Calculated properties

| crystal | space group | system | theory | remark | result |
|---|---|---|---|---|---|
| wurtzite aluminum nitride | P6_3mc, #186 | H-Zr pair (H_i–Zr_Al), charge 0, atom: Zr with 1 H at 1.86 Å and 5 N at 2.05 to 2.92 Å, part of the defect | PBEsol ΔSCF on r²SCAN geometries | such values missed their lab check, which had only other elements | ΔE_B(Zr 3d) relative to Zr_Al (q = +1) -0.85 eV |
| O-decorated •Si≡Si_3 center in the near-interface region of a HfSiO4/Si(001) stack | - | 0.6 Å into the silicon from its lower (001) interface with HfSiO4 (interface 2) | HISS | one site in one model; a metastable level in HSE06; a lower structure may be missing; the passivant also bonds to other atoms; the defect moves or rebonds away from this site; its rebonding leaves an atom further out short of a bond; the same calculation in HSE06 missed its lab check | Fermi energy relative to the Si VBM at which charge states +1 and 0 are equally stable 0.59 eV |
| amorphous indium-gallium oxide (1:1 In:Ga) | - | In atom (bonded to 5 O; 3.31 Å from the defect) at an O vacancy holding two H (charge +2; as one H on metal and a hydroxyl; the missing O was bonded to 2 In and 2 Ga; nearest metals Ga at 2.0 Å, In at 2.3 Å, Ga at 2.3 Å, In at 3.0 Å and In at 3.3 Å) | LAK on r²SCAN geometries | such values missed their lab check, which had only other elements; a learned potential made the glass | indium-115 quadrupolar coupling C_Q -140 MHz |
| amorphous In-Ga oxide (In:Ga = 3:1) | - | O atom (bonded to 4 In; 2.87 Å from the defect) at interstitial H (charge +1; as a hydroxyl; nearest metals In at 2.7 Å, In at 2.7 Å, In at 2.8 Å, In at 2.9 Å and In at 3.0 Å) | DFT (r2SCAN) | not checked against measurements; a learned potential made the glass; includes a lasting rearrangement of the glass; without the cell's charged background, about 0.2 eV higher per unit of positive charge; with the core hole its sign may differ | O 1s binding energy shift without final-state effects, relative to the O average in the defect-free film 0.18 eV; O 1s binding energy shift in the initial-state approximation, relative to the same atom without the defect -0.04 eV |
| adatom of Cl on free-standing puckered monolayer GeSe | - | - | hybrid DFT (HSE06) | such sites, shapes and spins missed their lab check | Cl atom height h relative to the outer atomic plane of the sheet at charge 0 2.26 Å; net Bader charge of Cl in the 0 charge state -0.58 e; net spin polarization N_↑ − N_↓ in the -1 charge state 0.0 Bohr magnetons; d(Cl–Ge) to the nearest neighbour at q = -1 2.29 Å; Cl atom height h relative to the outer atomic plane of the sheet at charge -1 2.72 Å; net Bader charge of Cl in the -1 charge state -0.66 e |
| dimerized Ge(100) (2×1) with a monolayer of H, one on each dimer atom | - | C atom (in C2H6Al; bonded to 3 H and Al; one of 2 alike) of the adsorbed product of the step Ge-H* + AlMe3 → Ge-AlMe2* + CH4, at a coverage of 0.78/nm² | r²SCAN ΔSCF on r²SCAN+rVV10 geometries | its lab check passed, but had no case like this; the product may have lower forms | binding energy E_b of the carbon 1s level with respect to the vacuum level of the surface without adsorbates (calibrated to one measured line) 288.53 eV |
| wurtzite AlN with 25% Be and 25% Ti on the cation sublattice | - | stress-free, single Al24Be12Ti12N48 special quasirandom structure, collective polarization reversal through the hexagonal-BN-like intermediate | HSE06 on r²SCAN+rVV10 geometries | - | calculated band gap (at the transition state) 1.23 eV |
| Co(tmeda) adsorbed on Al/Co-terminated CoAl(110) precovered with 5.5 AlCl per nm² | - | 0.91 nm² cell, tmeda: tetramethylethylenediamine | rev-vdW-DF2 | an adsorbed state may be short-lived | net QTAIM charge on the adsorbate -0.56 e; change in surface work function after adsorption -0.57 eV; harmonic ν_max of the adsorbate 3070 cm-1 |